Calculated properties

According to r2SCAN+rVV10, an α-In2Se3-type Ga2Se3 monolayer (uniform polarization reversal at fixed lattice, starting with the fourfold metal below and sixfold above, s is the path length over all atoms) (remark: not checked against measurements) has a height of the middle anion above the metals' mean at s = 2.31 Å of 0.06 Å and a height of the middle anion above the metals' mean at s = 2.58 Å of 0.00 Å.